DFT results

* stannite copper cadmium tin sulfide [I-42m], (001) in-plane biaxial strain of +2.4%: SevenNet-l3i5 (machine-learned potential) average volume per atom 22.1 Å^3/atom
* InN4Sc3 [R-3m], (0001) in-plane biaxial strain of -0.8%: PET-MAD-S 1.6 (machine-learned potential) average volume per atom 11.4 Å^3/atom